compound	symmetry	method	volume [Å³ per atom]
Al8 Fe6 Si3 Te8	P2/c	r²SCAN	22.5